Simulation summary

Au5Pd2Zn [Pbam, No. 55], neutral Au on the Pd site, 32-atom cell, chemical potentials of the pure elements / PBEsol / formation energy 0.42 eV
Hf3Nb3TiC7 [Cm], neutral Hf vacancy (site 1 of 3), 42-atom cell, from the pure elements / r2SCAN+SOC (remark: doubtful: it includes the strain energy of another functional's geometry) / formation energy 7.88 eV
Ag7Au4Sb [C2/m, No. 12], neutral N in an interstitial position, 36-atom cell, chemical potentials of the pure elements / PET-OMat-S (machine-learned potential) / formation energy 2.92 eV
Cu2HfSe4Tl2 [C2/m, No. 12], neutral Cu vacancy, 27-atom cell, chemical potentials of the pure elements / r2SCAN / formation energy 0.49 eV
YNbN2 [Pnma], neutral N vacancy (next to 2 Nb), 32-atom cell, from the pure elements / PBEsol / formation energy 3.16 eV
Cu2Li2O6Te [C2/m, No. 12], neutral Cu vacancy, 33-atom cell, chemical potentials of the pure elements / PBEsol / formation energy 1.44 eV
As2Ba5Bi [I4/mcm, No. 140], neutral Ba vacancy (4-fold site), 32-atom cell, chemical potentials of the pure elements / vdW-DF-cx (remark: doubtful: it includes the strain energy of another functional's geometry) / formation energy 1.51 eV
AsPd2Se [P21/c, No. 14], neutral As vacancy, 32-atom cell, chemical potentials of the pure elements / PBEsol / formation energy 0.96 eV
Ga9Sc2Zr [P4/mmm, No. 123], neutral C in an interstitial position, 48-atom cell, chemical potentials of the pure elements / r2SCAN+SOC (remark: doubtful: it includes the strain energy of another functional's geometry) / formation energy 1.90 eV
Cd3O12Sn3W [R3, No. 146], neutral Cd vacancy, 38-atom cell, chemical potentials of the pure elements / r2SCAN+D3(BJ) / formation energy 5.80 eV
In5Te8Zn [C2, No. 5], neutral In vacancy (site 2 of 4), 28-atom cell, chemical potentials of the pure elements / LDA (remark: doubtful: it includes the strain energy of another functional's geometry) / formation energy 1.04 eV
CaLa2In [P4/mmm], neutral La-on-In antisite, 32-atom cell, from the pure elements / PET-OMAD-S (machine-learned potential) / formation energy 1.78 eV
F4OV2 [P-1, No. 2], neutral O self-interstitial, 28-atom cell, chemical potentials of the pure elements / LDA (remark: doubtful: it includes the strain energy of another functional's geometry) / formation energy -1.29 eV
S3Se2TeZn6 [Cm, No. 8], neutral Te on the S site (site 1 of 3), 36-atom cell, chemical potentials of the pure elements / r2SCAN / formation energy 1.09 eV
GaMo6Pt [Pm-3, No. 200], neutral Mo vacancy, 32-atom cell, chemical potentials of the pure elements / optB88-vdW (remark: doubtful: it includes the strain energy of another functional's geometry) / formation energy 2.36 eV
Ga4Al3As7 [P1], neutral As interstitial, 42-atom cell, from the pure elements / PBEsol / formation energy 3.13 eV
Ni4RuTa [F-43m, No. 216], neutral Ni vacancy, 24-atom cell, chemical potentials of the pure elements / MACE-MPA-0 (machine-learned potential) / formation energy 1.29 eV
Ag6Al6La [C2/m, No. 12], neutral Al vacancy (site 2 of 2), 26-atom cell, chemical potentials of the pure elements / PBEsol / formation energy 0.78 eV
Ga3O2Sc9 [P-3m1, No. 164], neutral Ga vacancy (site 2 of 2), 28-atom cell, chemical potentials of the pure elements / r2SCAN+SOC (remark: doubtful: it includes the strain energy of another functional's geometry) / formation energy 3.20 eV
YSc2ZrSb2 [I4mm], neutral Zr vacancy, 30-atom cell, from the pure elements / WC (remark: doubtful: it includes the strain energy of another functional's geometry) / formation energy 1.76 eV
Al7As5P2 [Cm, No. 8], neutral As vacancy (site 3 of 5), 42-atom cell, chemical potentials of the pure elements / r2SCAN+D3(BJ) (remark: doubtful: it includes the strain energy of another functional's geometry) / formation energy 4.61 eV
FrCu3S2 [P-3m1], neutral O interstitial, 36-atom cell, from the pure elements / HSE06 (remark: doubtful: it includes the strain energy of another functional's geometry) / formation energy 0.96 eV
In2N4ScY [P2/m, No. 10], neutral Y on the Sc site, 32-atom cell, chemical potentials of the pure elements / MACE-MPA-0 (machine-learned potential) / formation energy 0.28 eV
La2LuO9Y3 [P3m1, No. 156], neutral Y vacancy (site 2 of 3), 45-atom cell, chemical potentials of the pure elements / PBEsol / formation energy 12.93 eV